Simulation summary

[transition-state theory on optB88-vdW//r2SCAN+rVV10 (no better than guessing on published processes)] bare Si0.5Ge0.5(100), with buckled dimers (p(2×2)) versus amorphous SiO2 with 4.1 OH per nm², initial uptake of SiH4 with no inhibitor, precursor partial pressure 10 Pa (remark: r2SCAN+rVV10 missed its lab check on sticking probabilities; first steps on ideal surfaces, not a film's selectivity; one patch of a glass that a learned potential made; the slab has a lower form; this approach missed its lab check on selectivity): log10 of the uptake rate on bare SiGe over that on SiO2 (400 °C) = 7.0